First-principles data

| formula | system | functional | remark | initial mean ICOHP of intact C–C backbonds, surface C later bonded to 1 added F [eV] | average back-bond ICOHP to C after surface modification (unbroken bonds, surface C with 1 added F) [eV] |
|---|---|---|---|---|---|
| diamond(100)-(2×1), with one H on each dimer atom, after adsorbing 1.0 HF per nm² | 1.01 nm² cell | r2SCAN+rVV10 | a rebuilt layer, which a real surface needn't reach; from a provisional projection | -10.07 | -10.26 |